DFT results

Compound  Space group  Method  Remark  Electron band mass [m₀]
hexagonal AsBGaN  #187  DFT (r2SCAN)  -  0.13
K2HgSiS3Se  Cm  PBEsol+D3  -  0.24
monoclinic Hg2SSe4TeZn4  #5  optB88-vdW  doubtful: the gap is so narrow that the bands may be inverted  0.03
tetragonal Au2GeMnS4  #82  r2SCAN+rVV10  -  0.15
orthorhombic AuKSe  #63  DFT (LDA)  -  0.33
rhombohedral B2BaO7Sb2  #155  DFT-PBEsol  -  0.63
Mg3Cd3Se2Te4  P3m1  DFT (r2SCAN)  -  0.16
AuIrS2  R-3m  DFT-PBEsol  -  0.37
rhombohedral Al2As4In3P  #160  TASK  -  0.11
rhombohedral InO3Sc  #161  WC  -  0.39
SbTaO4  Pnc2  DFT (r2SCAN)  doubtful  2.05
rhombohedral KLi2Sb  #160  DFT (LDA)  -  0.16
tetragonal GaInLi2Se4  #82  rev-vdW-DF2  -  0.22
monoclinic Au2Bi2CsKRb2  #6  DFT-PBEsol  -  0.24
tetragonal Br4K2Te  #139  BEEF-vdW  doubtful  0.68
MgInAlS4  I-4  optB88-vdW  -  0.29
tetragonal FeI4Li  #82  DFT (r2SCAN)  not the ground state  3.05
tetragonal AgBO2  #122  hybrid DFT (HSE06)  -  0.48
monoclinic HgI3Na  #12  DFT-PBEsol  -  0.29
Al3P2N  I-4m2  DFT (LDA)  -  0.25
orthorhombic Al3As2P  #25  N12  -  0.31
orthorhombic AsGa5NP3  #44  v2-sregTM  -  0.11
trigonal AlGaInN3  #156  DFT-PBEsol  -  0.13
monoclinic AlAs2In3PSb  #8  hybrid DFT (HSE06)  -  0.06
MgHgS2  Pmn21  DFT (LDA)  -  0.17
orthorhombic ordered Zn0.25Cd0.75Te  #25  AM05  -  0.07
tetragonal Be2Mg2OTe3  #115  mBJ  -  0.37
rhombohedral Hg2S5Sn2Zn  #160  HLE17  doubtful  1.07
trigonal Al6As2PSb3  #156  revTPSS  -  0.22
tetragonal Cl2Cs2F4Te  #139  r2SCAN+D4  doubtful  1.82
Ca2Mg3CdSb4  Cm  DFT (LDA)  doubtful  0.28
BaSrGe  F-43m  DFT (r2SCAN)  -  1.10